We ran AM05 on CaZn4Si3 (P4/mmm) and found that its density of states within about 0.2 eV of the Fermi level is 0.212 states/eV per atom.
We ran HSE06 on AlZr4C2As (P-6m2) and found that its density of states within about 0.2 eV of the Fermi level is 0.379 states/eV per atom.
We ran r2SCAN+SOC on TaNb2HfN4 (P3m1) (fixed HfNb2VN4 cell) and found that its density of states within about 0.2 eV of the Fermi level is 0.184 states/eV per atom.
We ran HISS on AgPd3 (I4/mmm) and found that its density of states within about 0.2 eV of the Fermi level is 0.597 states/eV per atom and its mean Fermi velocity is 5.072 10⁵ m/s.
We ran HSE06 on Mn3AsTe4 (I-42m) (remark: not the ground state) and found that its density of states within about 0.2 eV of the Fermi level is 0.275 states/eV per atom, its spin polarisation near the Fermi level is -99.33 % and its largest spin moment on one atom is 4.491 μB.
We ran HSE06+D3(BJ) on NiIrNa2 (R3m) and found that its density of states within about 0.2 eV of the Fermi level is 0.251 states/eV per atom, its spin polarisation near the Fermi level is -38.76 % and its largest spin moment on one atom is 0.993 μB.
We ran OFR2 on Zn2IrGe (P6_3/mmc) and found that its density of states within about 0.2 eV of the Fermi level is 0.194 states/eV per atom.
When AlCuPtAg (Pmmm) is calculated with r²SCAN, the density of states within about 0.2 eV of the Fermi level is 0.342 states/eV per atom and the mean Fermi velocity is 7.662 10⁵ m/s.
We ran PBEsol on LiMg (P-6m2) and found that its density of states within about 0.2 eV of the Fermi level is 0.480 states/eV per atom, its Drude plasma energy (mean over directions) is 6.997 eV, its Drude plasma energy (in the basal plane) is 7.410 eV, its Drude plasma energy (along c) is 6.087 eV, its resistivity times mean free path, ρλ (mean over directions) is 9.342 10⁻¹⁶ Ω m² and its resistivity times mean free path, ρλ (in the basal plane) is 8.317 10⁻¹⁶ Ω m².
When SnMnCa (P4/nmm) (fixed CaRhSn cell) is calculated with LDA, the density of states within about 0.2 eV of the Fermi level is 0.898 states/eV per atom, the spin polarisation near the Fermi level is -23.72 % and the largest spin moment on one atom is 3.440 μB.
When ordered HgS0.25Se0.75 (R-3m) is calculated with rev-vdW-DF2 (remark: doubtful), the density of states within about 0.2 eV of the Fermi level is 0.477 states/eV per atom.
When BaCaLa2Rh (P4/mmm) is calculated with mBEEF, the density of states within about 0.2 eV of the Fermi level is 0.901 states/eV per atom.
We ran WC on MoHf3CN3 (Pm-3m) and found that its density of states within about 0.2 eV of the Fermi level is 0.486 states/eV per atom, its spin polarisation near the Fermi level is 8.99 % and its largest spin moment on one atom is 0.541 μB.
We ran PBEsol on Al3V4 (I4/mmm) and found that its density of states within about 0.2 eV of the Fermi level is 0.609 states/eV per atom, its shear modulus (Hill average) is 95.26 GPa, its Young's modulus (Hill average) is 235.7 GPa, its elastic constant C11 is 243.3 GPa, its elastic constant C12 is 117.6 GPa and its elastic constant C13 is 96.29 GPa.
We ran LDA on MgTiCuPt (F-43m) and found that its density of states within about 0.2 eV of the Fermi level is 0.811 states/eV per atom and its mean Fermi velocity is 3.103 10⁵ m/s.
Experiment gives MnPt (tetragonal, P4/mmm) an ordered moment of 4.3 μB (for Mn, 290 K). When MnPt (Pmma) is calculated with r2SCAN-L (remark: not the ground state), the density of states within about 0.2 eV of the Fermi level is 0.352 states/eV per atom, the spin polarisation near the Fermi level is -22.61 % and the largest spin moment on one atom is 4.016 μB.
When Pd5Si (R32) is calculated with PBEsol, the density of states within about 0.2 eV of the Fermi level is 0.686 states/eV per atom.
When BiMn2BaAs (I4mm) is calculated with r²SCAN (remark: not the ground state; doubtful: it relaxed to a cell whose proportions differ from the given one's by over 8%), the density of states within about 0.2 eV of the Fermi level is 0.488 states/eV per atom, the spin polarisation near the Fermi level is -27.69 %, the shear modulus (Hill average) is 19.35 GPa, the Young's modulus (Hill average) is 49.78 GPa, the elastic constant C11 is 73.15 GPa and the elastic constant C12 is 16.87 GPa.
We ran PBEsol on CuNiSrSi (R3m) (fixed SrNiCuGa cell) and found that its density of states within about 0.2 eV of the Fermi level is 0.522 states/eV per atom, its mean Fermi velocity is 5.008 10⁵ m/s, its Drude plasma energy (mean over directions) is 4.815 eV, its Drude plasma energy (in the basal plane) is 5.764 eV, its resistivity times mean free path, ρλ (mean over directions) is 13.52 10⁻¹⁶ Ω m² and its resistivity times mean free path, ρλ (in the basal plane) is 9.707 10⁻¹⁶ Ω m².
When CuCdLa2 (P4/mmm) is calculated with PBEsol, the density of states within about 0.2 eV of the Fermi level is 1.004 states/eV per atom, the mean Fermi velocity is 3.433 10⁵ m/s, the shear modulus (Hill average) is 17.15 GPa, the Young's modulus (Hill average) is 46.51 GPa, the elastic constant C11 is 66.06 GPa and the elastic constant C12 is 48.94 GPa.
We ran r²SCAN on InPdZr (Cmcm) and found that its density of states within about 0.2 eV of the Fermi level is 0.587 states/eV per atom, its Drude plasma energy (mean over directions) is 3.749 eV and its resistivity times mean free path, ρλ (mean over directions) is 15.77 10⁻¹⁶ Ω m².
When ordered GeS0.5Te0.5 (I-42d) is calculated with AM05, the density of states within about 0.2 eV of the Fermi level is 0.375 states/eV per atom.
We ran PBEsol on GaIn2NSb2 (P3m1) ((11-20)-plane biaxial strain: -1.5%) and found that its density of states within about 0.2 eV of the Fermi level is 0.224 states/eV per atom, its Drude plasma energy (mean over directions) is 2.091 eV, its resistivity times mean free path, ρλ (mean over directions) is 54.38 10⁻¹⁶ Ω m², its energy relative to the unstrained cell is 3.185 meV/atom and its mean in-plane stress, positive in tension is -1.418 GPa.
We ran OFR2 on AuPdCa2 (Fm-3m) and found that its density of states within about 0.2 eV of the Fermi level is 0.475 states/eV per atom and its mean Fermi velocity is 6.713 10⁵ m/s.